Task: estimate the DFT-PBEsol result for a single Cu adatom on Cu(100) with 25% of the surface-layer atoms replaced by Au (remark: the same calculation in r2SCAN+rVV10 missed its lab check on metal adatoms; the added element's arrangement is assumed).
Answer: adsorption energy from the free atom (negative if bound) -3.261 eV

Q: What does r2SCAN+rVV10 give for a single Mo adatom on Co-substituted Ru(0001) (Co in 1/4 of the top layer) (remark: this method missed its lab check on metal adatoms; the added element's arrangement is assumed)?
A: The adsorption energy from the free atom (negative if bound) is -5.080 eV.